{"compound": "MgPbAsO4F", "space_group": "C2/c, no. 15", "system": "on the lattice of CaMgAsO4F", "method": "HSE06", "calculated lowest direct bandgap [eV]": 4.869, "direction-averaged hole mass mh (harmonic mean) [m_e]": 1.580}